r²SCAN+rVV10 gives a C atom (in C9H15Pt; bonded to H, 2 C and Pt, and to Ru of the surface; C-C 1.46 to 1.48 Å, C-Pt 2.41 Å, C-surface Ru 2.32 Å; one of 2 alike) of the adsorbed product of the step Pt(MeCp)Me3 → C9H15Pt* + H* (Pt(MeCp)Me3 dissociates at a C-H bond of the ring's methyl) on clean Ru(0001) surface (coverage 0.99 per nm²) (remark: the product may have lower forms) a C–H bond length of 1.08 Å and a height relative to the topmost heavy atom of the surface before adsorption of 2.2 Å. transition-state theory on rev-vdW-DF2//r²SCAN+rVV10 gives the reaction O-H* + MoO2Cl2 → O-MoO2Cl* + HCl at a full inhibitor layer of bis(dimethylamino)dimethylsilane (bound by SiMe2(NMe2)2 + H* → SiC4H12N* + C2H7N; 0.7 per nm²) on methylated amorphous SiO$_2$ with 2.8 Si-CH$_3$/nm² and 1.4 OH/nm² (model of SiOCH) (1.45 nm² cell, gas at 10 Pa) (remark: not checked against measurements; one patch of a glass that a learned potential made; the slab may have a lower form; with estimated vibrations) a k$_B$ T² d ln k/dT for the reaction from the adsorbed state at 400 °C of 1.01 eV, a common logarithm of the forward reaction rate coefficient (per second, from the adsorbed state) at 400 °C of 5.0, a lg(k$_{rev}$/s⁻¹), T = 400 °C of 8.6, an Arrhenius activation energy for product desorption into the gas phase at 400 °C of 0.24 eV, a log10 of the desorption rate constant of the gaseous product in s⁻¹ at 400 °C of 13.1 and a log10 of the probability of reaction per gas-surface collision at 400 °C of -9.3. ωB97M-V/SMD//B3LYP-D4 gives the third transition state in the aqueous cleavage of the Hf-O bond of Hf(OH)3-OTi(OH)3 (a cluster model of doped or mixed HfO2) by HF2⁻ (3 further explicit waters, etchant at 1 mol/L, a path on which the metal first binds the new group; at this point: 3 H transfers) a bond order (Wiberg) of the Hf–O linkage to the departing fragment of 0.61, an IAO partial charge of the central Hf of 1.73 e and an IAO-derived partial atomic charge on the O being displaced of -0.86 e. r2SCAN gives a Ga atom (bonded to 4 O; 1.83 Å from the defect) at an O vacancy (charge +2; the missing O was bonded to 1 In and 2 Ga; nearest metals Ga at 1.7 Å, Ga at 1.8 Å, In at 2.1 Å, Ga at 3.0 Å and Ga at 3.2 Å) in amorphous InGaO_x (In/Ga = 1/1) (remark: not checked against measurements; a learned potential made the glass; without the cell's charged background, about 0.2 eV higher per unit of positive charge; with the core hole its sign may differ) an initial-state Ga 1s core-level shift (CLS) from the mean Ga binding energy in the defect-free film of -0.09 eV and a defect-induced initial-state shift in the Ga 1s binding energy of the same atom of -0.08 eV. ωB97X-D3(BJ) gives gaseous GaH3(SMe2)⁻ (doublet, in loosely held pieces, anion of: (dimethyl sulfide)trihydridogallium) (remark: the ion is at best metastable) a minimum Ga-H distance of 1.613 Å and a d(Ga–S) of 4.920 Å. RPBE//rev-vdW-DF2 predicts that atomic F adsorbed on Si-terminated, (111)-oriented C54-TiSi$_2$ precovered with 17.6 × 10¹⁴ Si atoms/cm² (1.36 nm² cell) (remark: the same calculation in rev-vdW-DF2 missed its lab check on clean surfaces; the surface itself rearranges; the layer rearranges into a lower form than its reference; the layer has a lower arrangement that the search missed; the search may have missed a lower arrangement of the layer) has an adsorption energy E$_{ads}$ (negative = bound) of -5.15 eV and a change in adsorption energy relative to the clean surface (positive = weaker binding) of -0.48 eV. PBE0-D3(BJ)//ωB97X-D3(BJ) gives the reaction OsCl(g) + e⁻ → Os⁺(g) + Cl⁻(g) + e⁻ (remark: not checked against measurements; includes a large, rough spin-orbit shift) a thermochemical threshold at 0 K of 8.39 eV. r2SCAN gives Cl at the Σ3 (112)[1-10] symmetric tilt grain boundary in fcc Ir (substituting for Ir 3.7 Å from the boundary plane, one solute atom per 0.72 nm²) (remark: this method missed its lab check) an E$_{seg}$ relative to a substitutional site in bulk Ir (negative if bound) of -0.29 eV.